Calculated properties

Formula, Symmetry, Case, Functional, Bond length r(N–N) in the defect center [angstrom]
wurtzite AlN, P63mc, "Ge on Al's site next to interstitial N, charge +1, Cs symmetry", RPBE at r²SCAN's lattice, 1.361
GaN (gallium(III) nitride), -, "N(i)-Sn(Ga) associate, q = 0, point group C1, approximately Cs", PBEsol at r²SCAN's lattice, 1.557